Calculated properties

r2SCAN+rVV10 gives RbAgO in I4/mmm an E<sub>form</sub> of -0.86 eV/atom.